Computed values

compound  symmetry  method  cell volume per atom [Å^3/atom]
copper indium thiophosphate  Cc  DFT-PBE  24.7
Cs2KScBr6  P21/c  r²SCAN+rVV10  36.6